We ran r²SCAN on Ca2Pd3Ga (space group R-3m) and found that its mean atomic volume is 18.7 Å3/atom.
We ran r²SCAN on SrSmAlO4 (space group I4mm) (remark: 4f levels left out) and found that its calculated electronic band gap is 3.92 eV.
When Cu2InAlTe4 (space group I-4) is calculated with r²SCAN+rVV10, the density ρ is 5.70 g/cm^3, the energy above the convex hull of competing phases is 3 meV per atom and the atomisation energy per atom is 3.45 eV/atom.
When Ac2MgSb4 (space group P-4m2) is calculated with r²SCAN, the net magnetic moment μ is 0.00 μB per atom.